Relaxed structures from a DFT study of AlH3(N(CH3)3) adsorbed on Mo(110) precovered with 14.3 Al per nm²

They can include metastable forms and reference structures, such as a clean host or a free molecule. Learned potentials proposed many of the starting structures, and made any amorphous part.

A slab (Al17C3H12Mo64N), relaxed in rev-vdW-DF2 with the first 32 atoms held:
97
Lattice="10.9074 0 0 -3.6358 10.2836 0 0 0 27.5" pbc="T T F"
Mo 0 0 6
Mo 2.727 0 6
Mo 5.454 0 6
Mo 8.181 0 6
Mo -0.909 2.571 6
Mo 1.818 2.571 6
Mo 4.545 2.571 6
Mo 7.272 2.571 6
Mo -1.818 5.142 6
Mo 0.909 5.142 6
Mo 3.636 5.142 6
Mo 6.363 5.142 6
Mo -2.727 7.713 6
Mo 0 7.713 6
Mo 2.727 7.713 6
Mo 5.454 7.713 6
Mo 0.909 1.285 8.226
Mo 3.636 1.285 8.226
Mo 6.363 1.285 8.226
Mo 9.089 1.285 8.226
Mo 0 3.856 8.226
Mo 2.727 3.856 8.226
Mo 5.454 3.856 8.226
Mo 8.181 3.856 8.226
Mo -0.909 6.427 8.226
Mo 1.818 6.427 8.226
Mo 4.545 6.427 8.226
Mo 7.272 6.427 8.226
Mo -1.818 8.998 8.226
Mo 0.909 8.998 8.226
Mo 3.636 8.998 8.226
Mo 6.363 8.998 8.226
Mo 5.445 0 10.448
Mo 8.157 0.016 10.44
Mo 10.89 0.01 10.426
Mo 1.818 2.578 10.448
Mo 9.98 2.585 10.437
Mo -1.817 5.148 10.444
Mo -2.723 7.722 10.429
Mo 5.444 7.715 10.441
Mo -0.914 10.279 10.432
Mo 4.542 2.573 10.481
Mo 7.251 2.587 10.477
Mo 0.929 5.136 10.469
Mo 3.65 5.131 10.5
Mo 6.361 5.145 10.47
Mo 0.01 7.704 10.452
Mo 2.734 7.698 10.464
Mo 3.576 1.231 12.623
Mo 0.858 1.285 12.612
Mo 9.055 1.302 12.649
Mo -0.013 3.856 12.633
Mo 7.289 6.489 12.619
Mo -1.819 9.002 12.643
Mo 3.624 9.001 12.629
Mo 6.344 9.03 12.616
Mo 6.335 1.26 12.703
Mo 2.731 3.796 12.744
Mo 8.192 3.892 12.693
Mo -0.881 6.428 12.655
Mo 1.861 6.387 12.727
Mo 4.588 6.446 12.712
Mo 0.909 8.961 12.656
Mo 5.487 3.842 12.823
Al 4.681 2.134 14.774
Al -0.626 2.3 14.843
Al 7.535 2.407 14.803
Al 3.948 4.993 14.822
Al 6.921 5.201 14.848
Al -3.261 10.008 14.83
Al 4.882 10.087 14.832
Al 2.018 2.067 14.912
Al 1.232 4.669 14.912
Al -1.365 4.889 14.924
Al 0.495 7.339 14.93
Al -2.235 7.468 14.886
Al 3.242 7.582 14.904
Al 5.952 7.644 14.917
Al -0.507 9.892 14.919
Al 2.178 9.969 14.902
H 4.764 2.487 16.489
H 7.109 2.623 16.456
H 4.15 4.761 16.52
Al 5.761 3.888 16.6
H 7.861 5.045 18.337
H 5.692 6.165 18.497
H 7.967 3.278 18.563
N 5.998 4.071 18.621
C 7.456 4.19 18.897
H 4.23 5.217 18.883
H 5.943 1.979 18.951
H 4.366 2.806 19.097
C 5.307 5.309 19.07
C 5.439 2.884 19.316
H 7.617 4.337 19.978
H 5.489 5.469 20.146
H 5.588 2.979 20.405

A slab (Al17C3H12Mo64N), relaxed in rev-vdW-DF2 with the first 32 atoms held:
97
Lattice="10.9074 0 0 -3.6358 10.2836 0 0 0 27.5" pbc="T T F"
Mo 0 0 6
Mo 2.727 0 6
Mo 5.454 0 6
Mo 8.181 0 6
Mo -0.909 2.571 6
Mo 1.818 2.571 6
Mo 4.545 2.571 6
Mo 7.272 2.571 6
Mo -1.818 5.142 6
Mo 0.909 5.142 6
Mo 3.636 5.142 6
Mo 6.363 5.142 6
Mo -2.727 7.713 6
Mo 0 7.713 6
Mo 2.727 7.713 6
Mo 5.454 7.713 6
Mo 0.909 1.285 8.226
Mo 3.636 1.285 8.226
Mo 6.363 1.285 8.226
Mo 9.089 1.285 8.226
Mo 0 3.856 8.226
Mo 2.727 3.856 8.226
Mo 5.454 3.856 8.226
Mo 8.181 3.856 8.226
Mo -0.909 6.427 8.226
Mo 1.818 6.427 8.226
Mo 4.545 6.427 8.226
Mo 7.272 6.427 8.226
Mo -1.818 8.998 8.226
Mo 0.909 8.998 8.226
Mo 3.636 8.998 8.226
Mo 6.363 8.998 8.226
Mo 5.451 0.009 10.448
Mo 1.812 2.569 10.448
Mo 4.548 2.578 10.432
Mo 6.356 5.135 10.429
Mo 9.084 5.139 10.445
Mo 0.889 5.155 10.437
Mo 3.62 5.155 10.426
Mo 2.704 7.73 10.44
Mo 5.449 7.721 10.441
Mo 2.724 0.002 10.481
Mo -0.896 2.554 10.469
Mo 7.283 2.565 10.452
Mo -0.023 7.726 10.477
Mo 8.177 7.714 10.47
Mo -3.621 10.274 10.5
Mo 4.561 10.282 10.463
Mo 3.667 1.361 12.622
Mo -0.004 3.868 12.634
Mo 2.711 3.904 12.612
Mo 5.45 3.857 12.643
Mo 4.508 6.435 12.615
Mo 7.22 6.391 12.619
Mo 1.791 6.455 12.648
Mo 3.629 9.009 12.629
Mo 0.967 1.301 12.744
Mo 6.398 1.298 12.656
Mo 9.141 1.258 12.727
Mo 8.189 3.83 12.657
Mo -0.939 6.404 12.695
Mo 0.924 9.033 12.702
Mo 6.36 8.952 12.71
Mo -1.793 8.971 12.823
Al 3.185 0.019 14.774
Al 4.021 4.881 14.829
Al 1.259 4.967 14.842
Al 0.246 7.521 14.802
Al 3.026 7.46 14.831
Al -3.391 10.035 14.821
Al 7.789 2.229 14.931
Al 5.047 2.323 14.919
Al -0.355 2.422 14.912
Al 2.359 2.551 14.911
Al -1.428 4.797 14.929
Al 6.757 4.76 14.887
Al 8.313 7.163 14.851
Al 5.686 7.267 14.913
Al 4.839 9.842 14.904
Al 2.235 10.05 14.901
H -0.106 7.851 16.451
H -3.108 9.929 16.522
H -0.752 10.103 16.489
Al -1.747 8.701 16.599
H -1.53 6.395 18.443
H 7.162 7.431 18.369
N -1.915 8.472 18.621
H 6.993 9.188 18.632
H -0.097 7.393 18.814
C 7.549 8.291 18.935
H 1.698 0.272 18.996
C -1.165 7.253 19.026
H -0.323 9.796 19.073
C -1.384 9.666 19.325
H 7.422 8.118 20.016
H -1.313 7.065 20.102
H -1.494 9.543 20.415

A slab (Al17C3H12Mo64N), relaxed in rev-vdW-DF2 with the first 32 atoms held:
97
Lattice="10.9074 0 0 -3.6358 10.2836 0 0 0 27.5" pbc="T T F"
Mo 0 0 6
Mo 2.727 0 6
Mo 5.454 0 6
Mo 8.181 0 6
Mo -0.909 2.571 6
Mo 1.818 2.571 6
Mo 4.545 2.571 6
Mo 7.272 2.571 6
Mo -1.818 5.142 6
Mo 0.909 5.142 6
Mo 3.636 5.142 6
Mo 6.363 5.142 6
Mo -2.727 7.713 6
Mo 0 7.713 6
Mo 2.727 7.713 6
Mo 5.454 7.713 6
Mo 0.909 1.285 8.226
Mo 3.636 1.285 8.226
Mo 6.363 1.285 8.226
Mo 9.089 1.285 8.226
Mo 0 3.856 8.226
Mo 2.727 3.856 8.226
Mo 5.454 3.856 8.226
Mo 8.181 3.856 8.226
Mo -0.909 6.427 8.226
Mo 1.818 6.427 8.226
Mo 4.545 6.427 8.226
Mo 7.272 6.427 8.226
Mo -1.818 8.998 8.226
Mo 0.909 8.998 8.226
Mo 3.636 8.998 8.226
Mo 6.363 8.998 8.226
Mo 5.444 0.002 10.441
Mo 8.184 0.009 10.429
Mo 1.809 2.571 10.448
Mo 4.521 2.587 10.44
Mo 7.254 2.581 10.426
Mo 9.993 2.566 10.432
Mo -1.817 5.148 10.448
Mo 6.344 5.156 10.437
Mo 5.455 7.719 10.444
Mo 0.906 5.144 10.481
Mo 3.616 5.158 10.477
Mo -2.707 7.707 10.469
Mo 0.014 7.702 10.499
Mo 2.725 7.716 10.47
Mo -3.626 10.275 10.452
Mo -0.902 10.269 10.464
Mo 3.624 1.288 12.629
Mo 6.344 1.317 12.616
Mo 9.088 1.289 12.643
Mo -0.06 3.802 12.622
Mo 5.419 3.873 12.649
Mo 8.13 3.856 12.612
Mo 7.259 6.427 12.633
Mo 3.653 9.059 12.619
Mo 0.909 1.248 12.656
Mo 2.7 3.831 12.703
Mo -0.904 6.367 12.743
Mo 4.557 6.463 12.693
Mo -1.775 8.958 12.726
Mo 0.952 9.016 12.712
Mo 6.39 8.999 12.655
Mo 1.851 6.412 12.823
Al 7.647 2.295 14.83
Al 4.882 2.373 14.831
Al 1.046 4.703 14.774
Al 6.646 4.871 14.843
Al 3.9 4.977 14.802
Al 0.314 7.562 14.822
Al 3.287 7.771 14.848
Al -0.507 2.18 14.919
Al 2.178 2.255 14.902
Al -1.618 4.639 14.911
Al -2.403 7.241 14.912
Al 5.908 7.46 14.924
Al -3.141 9.911 14.93
Al 5.037 10.039 14.886
Al -0.394 10.152 14.904
Al 2.316 10.213 14.917
H 1.129 5.056 16.488
H 3.475 5.19 16.454
H 0.519 7.331 16.521
Al 2.128 6.457 16.599
H 4.229 7.609 18.335
H 4.343 5.842 18.55
H 2.056 8.72 18.512
N 2.37 6.627 18.619
H 2.33 4.533 18.936
C 3.829 6.75 18.892
H 0.599 7.763 18.896
H 0.748 5.347 19.09
C 1.676 7.858 19.08
C 1.82 5.432 19.308
H 3.993 6.891 19.973
H 1.861 8.01 20.157
H 1.972 5.519 20.397

A slab (Al17C3H12Mo64N), relaxed in rev-vdW-DF2 with the first 32 atoms held:
97
Lattice="10.9074 0 0 -3.6358 10.2836 0 0 0 27.5" pbc="T T F"
Mo 0 0 6
Mo 2.727 0 6
Mo 5.454 0 6
Mo 8.181 0 6
Mo -0.909 2.571 6
Mo 1.818 2.571 6
Mo 4.545 2.571 6
Mo 7.272 2.571 6
Mo -1.818 5.142 6
Mo 0.909 5.142 6
Mo 3.636 5.142 6
Mo 6.363 5.142 6
Mo -2.727 7.713 6
Mo 0 7.713 6
Mo 2.727 7.713 6
Mo 5.454 7.713 6
Mo 0.909 1.285 8.226
Mo 3.636 1.285 8.226
Mo 6.363 1.285 8.226
Mo 9.089 1.285 8.226
Mo 0 3.856 8.226
Mo 2.727 3.856 8.226
Mo 5.454 3.856 8.226
Mo 8.181 3.856 8.226
Mo -0.909 6.427 8.226
Mo 1.818 6.427 8.226
Mo 4.545 6.427 8.226
Mo 7.272 6.427 8.226
Mo -1.818 8.998 8.226
Mo 0.909 8.998 8.226
Mo 3.636 8.998 8.226
Mo 6.363 8.998 8.226
Mo 2.724 0.01 10.445
Mo 10.886 0.017 10.442
Mo -0.905 2.58 10.442
Mo -1.818 5.148 10.43
Mo 0.918 5.136 10.445
Mo 6.352 5.142 10.446
Mo -0.006 7.711 10.43
Mo 2.72 7.707 10.443
Mo 5.43 7.727 10.442
Mo 8.16 7.727 10.428
Mo 5.455 0 10.477
Mo 8.161 0.014 10.483
Mo 1.834 2.566 10.463
Mo 4.561 2.559 10.502
Mo 7.271 2.57 10.477
Mo 3.646 5.128 10.463
Mo 0.908 1.296 12.645
Mo 0.026 3.873 12.639
Mo 8.201 3.926 12.619
Mo -0.919 6.435 12.643
Mo 1.811 6.397 12.639
Mo 4.535 6.424 12.646
Mo 7.25 6.471 12.61
Mo -1.865 9.005 12.61
Mo 0.851 8.957 12.62
Mo 3.642 1.241 12.726
Mo 9.112 1.312 12.7
Mo 2.769 3.826 12.709
Mo 5.498 3.865 12.727
Mo 3.62 8.968 12.7
Mo 6.326 9.025 12.667
Mo 6.395 1.262 12.84
Al 7.849 2.573 14.793
Al -2.361 7.454 14.829
Al 5.788 7.539 14.845
Al 2.013 9.734 14.795
Al -3.357 10.027 14.845
Al 2.192 2.14 14.916
Al 4.897 2.318 14.862
Al -0.413 2.357 14.902
Al 1.405 4.79 14.903
Al -1.326 4.898 14.899
Al 4.167 4.93 14.917
Al 6.885 5.099 14.891
Al 0.394 7.33 14.9
Al 3.094 7.312 14.903
Al -0.691 9.807 14.891
Al 4.773 10.127 14.912
H 5.272 2.055 16.544
H 7.503 2.602 16.48
H 1.868 10.045 16.485
Al 6.751 1.008 16.594
H 4.376 9.252 18.32
H 9.052 1.173 18.436
N 6.975 0.794 18.608
H 2.617 9.081 18.568
H 8.062 2.604 18.834
C 3.514 9.626 18.89
H 4.891 0.773 18.985
C 8.197 1.532 19.026
H 5.658 2.38 19.102
C 5.784 1.313 19.326
H 3.678 9.475 19.969
H 8.386 1.364 20.099
H 5.908 1.174 20.413

A slab (Al17C3H12Mo64N), relaxed in rev-vdW-DF2 with the first 32 atoms held:
97
Lattice="10.9074 0 0 -3.6358 10.2836 0 0 0 27.5" pbc="T T F"
Mo 0 0 6
Mo 2.727 0 6
Mo 5.454 0 6
Mo 8.181 0 6
Mo -0.909 2.571 6
Mo 1.818 2.571 6
Mo 4.545 2.571 6
Mo 7.272 2.571 6
Mo -1.818 5.142 6
Mo 0.909 5.142 6
Mo 3.636 5.142 6
Mo 6.363 5.142 6
Mo -2.727 7.713 6
Mo 0 7.713 6
Mo 2.727 7.713 6
Mo 5.454 7.713 6
Mo 0.909 1.285 8.226
Mo 3.636 1.285 8.226
Mo 6.363 1.285 8.226
Mo 9.089 1.285 8.226
Mo 0 3.856 8.226
Mo 2.727 3.856 8.226
Mo 5.454 3.856 8.226
Mo 8.181 3.856 8.226
Mo -0.909 6.427 8.226
Mo 1.818 6.427 8.226
Mo 4.545 6.427 8.226
Mo 7.272 6.427 8.226
Mo -1.818 8.998 8.226
Mo 0.909 8.998 8.226
Mo 3.636 8.998 8.226
Mo 6.363 8.998 8.226
Mo 5.451 0.009 10.448
Mo 1.812 2.568 10.448
Mo 4.548 2.577 10.432
Mo 6.356 5.135 10.429
Mo 9.084 5.139 10.445
Mo 0.889 5.155 10.437
Mo 3.62 5.155 10.426
Mo 2.704 7.73 10.439
Mo 5.449 7.721 10.441
Mo 2.724 0.002 10.481
Mo -0.896 2.554 10.469
Mo 7.283 2.565 10.452
Mo -0.022 7.726 10.477
Mo 8.177 7.713 10.47
Mo -3.621 10.274 10.5
Mo 4.561 10.282 10.463
Mo 3.667 1.36 12.622
Mo -0.004 3.868 12.634
Mo 2.711 3.904 12.612
Mo 5.45 3.857 12.643
Mo 4.509 6.434 12.615
Mo 7.22 6.391 12.619
Mo 1.791 6.455 12.648
Mo 3.629 9.009 12.629
Mo 0.967 1.3 12.744
Mo 6.398 1.298 12.656
Mo 9.141 1.258 12.726
Mo 8.189 3.83 12.656
Mo -0.939 6.403 12.695
Mo 0.924 9.033 12.702
Mo 6.36 8.952 12.71
Mo -1.793 8.971 12.823
Al 3.185 0.018 14.774
Al 4.021 4.88 14.829
Al 1.259 4.966 14.842
Al 0.246 7.52 14.8
Al 3.027 7.46 14.831
Al -3.39 10.033 14.823
Al 7.789 2.229 14.93
Al 5.047 2.322 14.919
Al -0.355 2.42 14.913
Al 2.359 2.55 14.912
Al -1.427 4.795 14.929
Al 6.757 4.759 14.886
Al 8.314 7.161 14.851
Al 5.687 7.267 14.912
Al 4.84 9.842 14.903
Al 2.235 10.049 14.901
H -0.103 7.85 16.449
H -3.107 9.924 16.524
H -0.751 10.101 16.489
Al -1.744 8.697 16.599
H 7.208 7.362 18.376
H -1.453 6.405 18.457
N -1.907 8.468 18.621
H 6.978 9.114 18.618
H -0.054 7.452 18.823
C 7.563 8.24 18.932
H 1.637 0.269 18.982
C -1.117 7.278 19.034
H -0.361 9.846 19.07
C -1.418 9.684 19.319
H 7.44 8.075 20.015
H -1.26 7.092 20.111
H -1.528 9.564 20.41

A slab (Al16Mo64), relaxed in rev-vdW-DF2 with the first 32 atoms held:
80
Lattice="10.9074 0 0 -3.6358 10.2836 0 0 0 27.5" pbc="T T F"
Mo 0 0 6
Mo 2.727 0 6
Mo 5.454 0 6
Mo 8.181 0 6
Mo -0.909 2.571 6
Mo 1.818 2.571 6
Mo 4.545 2.571 6
Mo 7.272 2.571 6
Mo -1.818 5.142 6
Mo 0.909 5.142 6
Mo 3.636 5.142 6
Mo 6.363 5.142 6
Mo -2.727 7.713 6
Mo 0 7.713 6
Mo 2.727 7.713 6
Mo 5.454 7.713 6
Mo 0.909 1.285 8.226
Mo 3.636 1.285 8.226
Mo 6.363 1.285 8.226
Mo 9.089 1.285 8.226
Mo 0 3.856 8.226
Mo 2.727 3.856 8.226
Mo 5.454 3.856 8.226
Mo 8.181 3.856 8.226
Mo -0.909 6.427 8.226
Mo 1.818 6.427 8.226
Mo 4.545 6.427 8.226
Mo 7.272 6.427 8.226
Mo -1.818 8.998 8.226
Mo 0.909 8.998 8.226
Mo 3.636 8.998 8.226
Mo 6.363 8.998 8.226
Mo -0.002 0.003 10.453
Mo 2.724 0.001 10.454
Mo 5.452 0.002 10.454
Mo 8.178 0.002 10.453
Mo -0.911 2.574 10.453
Mo 1.815 2.574 10.454
Mo 4.543 2.574 10.453
Mo 7.269 2.574 10.453
Mo -1.82 5.145 10.454
Mo 0.907 5.144 10.453
Mo 3.634 5.145 10.453
Mo 6.36 5.144 10.453
Mo -2.728 7.716 10.454
Mo -0.002 7.715 10.454
Mo 2.725 7.715 10.454
Mo 5.451 7.715 10.454
Mo 0.909 1.286 12.669
Mo 3.634 1.288 12.665
Mo 6.362 1.284 12.67
Mo 9.088 1.289 12.665
Mo 0.002 3.856 12.67
Mo 2.727 3.86 12.667
Mo 5.456 3.855 12.671
Mo 8.181 3.86 12.667
Mo -0.908 6.427 12.67
Mo 1.817 6.43 12.666
Mo 4.546 6.427 12.671
Mo 7.271 6.431 12.666
Mo -1.816 8.998 12.671
Mo 0.91 9.001 12.668
Mo 3.638 8.997 12.671
Mo 6.363 9.002 12.667
Al -0.485 2.255 14.899
Al 2.242 2.28 14.891
Al 4.968 2.253 14.901
Al 7.695 2.283 14.891
Al -1.386 4.827 14.903
Al 4.068 4.827 14.902
Al 1.341 4.854 14.895
Al 6.795 4.857 14.893
Al -2.301 7.394 14.902
Al 0.426 7.422 14.892
Al 3.154 7.396 14.902
Al 5.88 7.426 14.891
Al -3.202 9.971 14.902
Al -0.475 9.995 14.897
Al 2.252 9.969 14.904
Al 4.978 9.999 14.895
